Computed values

(110) surface of molybdenum with a 2×1 superstructure of oxygen in threefold hollows at half-monolayer coverage, O atom (bonded to Mo, and to 2 Mo of the surface) of intact adsorbed MoO2Cl2, adsorbate coverage of 0.89 per nm² by r2SCAN+rVV10 (remark: partly dissociated, with a bond stretched by over 18%) → O–Mo bond length 1.79 Å, closest O–Mo contact distance to the surface 2.17 Å, d_max(O–Mo_surf) 2.49 Å, height relative to the topmost heavy atom of the surface before adsorption 0.8 Å
pristine W(110), O atom (in ClMoO2; bonded to Mo, and to W of the surface; one of 2 alike) of reacted MoO2Cl2 (split into ClMoO2 (on W) and Cl (on W)), adsorbate coverage of 0.88 per nm² by r2SCAN+rVV10 (remark: other products may be lower) → O–Mo bond length 1.87 Å, d(O–W_surf) 1.96 Å, height relative to the topmost heavy atom of the surface before adsorption 2.1 Å
α-cristobalite SiO2(101) with 4.9 single silanols per nm², O atom (in Cl2HMoOS; bonded to Mo) of the adsorbed product of the step O-MoOCl3* + H2S → O-MoOCl2(SH)* + HCl (earlier: MoOCl4 binds at O-H and loses Cl as HCl), coverage 0.61 per nm² by r2SCAN+rVV10 (remark: the product may have lower forms) → O–Mo bond length 1.66 Å, height relative to the topmost heavy atom of the surface before adsorption 2.9 Å
bare (101) surface of anatase TiO2, O atom (bonded to Mo, and to Ti of the surface) of intact adsorbed MoO2Cl2, adsorbate coverage of 0.86 per nm² by r2SCAN+rVV10 (remark: partly dissociated, with a bond stretched by over 18%) → O–Mo bond length 1.75 Å, d(O–Ti_surf) 2.17 Å, height relative to the topmost heavy atom of the surface before adsorption 1.1 Å
surface-hydroxylated m-HfO2(-111) (2.3 OH_t and 2.3 OH_br per nm²), O atom (in Cl3MoO; bonded to Mo) of the adsorbed product of the step O-H* + MoOCl4 → O-MoOCl3* + HCl, adsorbate coverage of 0.76 per nm² by r2SCAN+rVV10 (remark: the product may have lower forms) → O–Mo bond length 1.67 Å, height relative to the topmost heavy atom of the surface before adsorption 2.8 Å
Si(100)-(2×1):F with F–Si–Si–F dimers, O atom (bonded to Mo) of intact adsorbed MoO2Cl2, adsorbate coverage of 0.85 per nm² by r2SCAN+rVV10 (remark: a bond of the surface opens) → O–Mo bond length 1.66 Å, height relative to the topmost heavy atom of the surface before adsorption 1.3 Å
bare Ir(111), O atom (bonded to Mo, and to Ir of the surface) of intact adsorbed MoOCl4, coverage 0.98 per nm² by r2SCAN+rVV10 (remark: partly dissociated, with a bond stretched by over 18%; at best metastable, as a reacted form is lower) → O–Mo bond length 1.76 Å, d(O–Ir_surf) 2.05 Å, height relative to the topmost heavy atom of the surface before adsorption 2.1 Å
pristine Co(0001), O atom (bonded to Mo, and to Co of the surface) of intact adsorbed MoO2Cl2, adsorbate coverage of 1.19 per nm² by r2SCAN+rVV10 (remark: partly dissociated, with a bond stretched by over 18%; at best metastable, as a reacted form is lower) → O–Mo bond length 1.75 Å, d(O–Co_surf) 2.05 Å, height relative to the topmost heavy atom of the surface before adsorption 2.2 Å
amorphous InGaZnO4 surface at a coverage of 6.9 OH per nm², O atom (in ClMoO2; bonded to Mo; accepting an H bond from O; one of 2 alike) of reacted MoO2Cl2 (split into ClMoO2 (on O) and Cl (on Ga)), adsorbate coverage of 0.86 per nm² by r2SCAN+rVV10 (remark: one small patch, and a learned potential made the glass; the surface is metastable, as it has a lower form; other products may be lower) → O–Mo bond length 1.71 Å, H···A hydrogen-bond length (accepted from O) 1.88 Å, height relative to the topmost heavy atom of the surface before adsorption -0.2 Å
bare GaAs(110), O atom (bonded to Mo, and to Ga of the surface; one of 2 alike) of intact adsorbed MoO2Cl2, coverage 0.74 per nm² by r2SCAN+rVV10 → O–Mo bond length 1.73 Å, d(O–Ga_surf) 2.14 Å, height relative to the topmost heavy atom of the surface before adsorption 0.9 Å
AlN(0001) with 75% NH2 and 25% NH3 on the top-layer Al sites, O atom (bonded to Mo; accepting an H bond from N; one of 2 alike) of intact adsorbed MoO2Cl2, adsorbate coverage of 1.00 per nm² by r2SCAN+rVV10 (remark: the slab has an unscreened polarization field) → O–Mo bond length 1.69 Å, H···A hydrogen-bond length (accepted from N) 2.02 Å, height relative to the topmost heavy atom of the surface before adsorption 2.2 Å
bare, distorted (100) surface of cubic TaN, O atom (bonded to Mo, and to Ta of the surface; one of 2 alike) of intact adsorbed MoO2Cl2, adsorbate coverage of 0.65 per nm² by r2SCAN+rVV10 (remark: the thin slab distorts; the surface is metastable, as it has a lower form) → O–Mo bond length 1.95 Å, d(O–Ta_surf) 1.90 Å, height relative to the topmost heavy atom of the surface before adsorption 1.6 Å
pristine Cu(100), O atom (in ClMoO2; bonded to Mo, and to Cu of the surface) of reacted MoO2Cl2 (split into ClMoO2 (on Cu) and Cl (on Cu)), adsorbate coverage of 0.99 per nm² by r2SCAN+rVV10 (remark: other products may be lower) → O–Mo bond length 1.74 Å, d(O–Cu_surf) 2.00 Å, height relative to the topmost heavy atom of the surface before adsorption 2.1 Å
hydroxylated MgO(111), with 13.1 bridging OH per nm², O atom (in ClMoO2; bonded to Mo; accepting an H bond from O; one of 2 alike) of the adsorbed product of the step O-H* + MoO2Cl2 → O-MoO2Cl* + HCl, coverage 1.09 per nm² by r2SCAN+rVV10 (remark: the product may have lower forms) → O–Mo bond length 1.70 Å, H···A hydrogen-bond length (accepted from O) 2.09 Å, height relative to the topmost heavy atom of the surface before adsorption 2.4 Å